Calculated properties

compound & system & method & remark & energy of molecular adsorption, with negative values meaning bound [eV] \\
\hline
clean (0001) surface of ruthenium & H2O adsorbed on a full inhibitor layer of bis(dimethylamino)dimethylsilane (bound by SiMe2(NMe2)2 → SiC6H17N2* + ½ H2; 1.9 per nm²), slab cell with a surface area of 1.57 nm² & optB88-vdW//r²SCAN+rVV10 & r2SCAN+rVV10 missed its lab check on layers' densities and losses; the reference surface relaxed to a lower form & -0.38 \\
clean (110) surface of tungsten & HfCl4 adsorbed on a full inhibitor layer of acetic acid (bound by AcOH → C2H3O2* + ½ H2; 7.4 per nm²), slab cell with a surface area of 1.48 nm² & r²SCAN+rVV10 & not checked against measurements & -1.03 \\
Si(100)-(2×1), with one Cl on each dimer atom & methylsilane adsorbed, 1.18 nm² cell & r²SCAN+rVV10 & not checked against measurements & -0.20 \\
a-Si$_3$N$_4$ with 4.3 NH$_2$/nm² and 4.3 NH/nm² & bis(cyclopentadienyl)ruthenium adsorbed on a full inhibitor layer of acetylacetone (enol) (bound by Hacac + NH2* → C5H7O2* + NH3; 3.4 per nm²), slab cell with a surface area of 1.16 nm² & r²SCAN+rVV10 & not checked against measurements; one patch of a glass that a learned potential made; the slab has a lower form & -0.64 \\
clean (111) surface of copper & 1-hexyne adsorbed, slab cell with a surface area of 0.88 nm² & RPBE//r²SCAN+rVV10 & not checked against measurements & -0.19 \\
amorphous Al2O3 with 7.2 OH per nm² & phenol adsorbed, 1.11 nm² cell & optB88-vdW//r²SCAN+rVV10 & not checked against measurements; includes a surface proton's move; one patch of a glass that a learned potential made; the slab has a lower form & -1.37 \\
dried amorphous SiO$_2$ with 1.4 × 10¹⁴ free OH/cm² and strained, exposed surface Si & HfCl4 adsorbed on a full inhibitor layer of aniline (bound by aniline → C6H6N* + H*; 1.4 per nm²), slab cell with a surface area of 1.45 nm² & optB88-vdW//r²SCAN+rVV10 & not checked against measurements; one patch of a glass that a learned potential made; the slab has a lower form & -1.18 \\
bare NiAl(110) slab & bis(cyclopentadienyl)ruthenium adsorbed, slab cell with a surface area of 0.92 nm² & r²SCAN+rVV10 & not checked against measurements & -0.65 \\
TiN(111) with a full monolayer of O at the next-layer N lattice sites and 1/3 ML H bonded to O & acetylacetone (enol) adsorbed, slab cell with a surface area of 0.93 nm² & r²SCAN+rVV10 & not checked against measurements & -1.06 \\
hydroxylated m-ZrO$_2$($\bar{1}$11) with 4.5 bridging OH/nm² & dicarbonyl(cyclopentadienyl)(ethyl)ruthenium adsorbed, slab cell with a surface area of 1.33 nm² & rev-vdW-DF2//r²SCAN+rVV10 & not checked against measurements & -0.71 \\
bare Mo(110) & tetraisopropoxohafnium adsorbed, 1.54 nm² cell & r²SCAN+rVV10 & - & -3.72 \\
Cu$_2$O(100) with a bridging OH density of 5.6 nm⁻², as a model of the native oxide on Cu & tetrakis(dimethylamido)hafnium adsorbed on a full inhibitor layer of ethanol (bound by EtOH + OH* → C2H5O* + H2O; 5.6 per nm²), slab cell with a surface area of 1.43 nm² & rev-vdW-DF2//r²SCAN+rVV10 & not checked against measurements & -0.52 \\
amorphous TiO2 with 4.1 OH per nm², carrying the product of O-H* + MoF6 → O-MoF5* + HF (with that O pulled off the surface in the product's settled form) & H2 adsorbed, slab cell with a surface area of 1.46 nm² & optB88-vdW//r²SCAN+rVV10 & not checked against measurements; one patch of a glass that a learned potential made; the precursor's own reaction is doubtful; the reference surface relaxed to a lower form & -0.03 \\
clean (111) surface of platinum & MoO2Cl2 adsorbed on a full inhibitor layer of ethanol (bound by EtOH → C2H5O* + ½ H2; 4.2 per nm²), less one molecule per cell,, slab cell with a surface area of 1.67 nm² & rev-vdW-DF2//r²SCAN+rVV10 & not checked against measurements & -0.76 \\
bare RuO$_2$(110) slab & H2 adsorbed, slab cell with a surface area of 1.18 nm² & rev-vdW-DF2//r²SCAN+rVV10 & this method missed its lab check on desorption; its electronic state is in doubt; r2SCAN+rVV10's magnetism here may be an artefact & -0.50 \\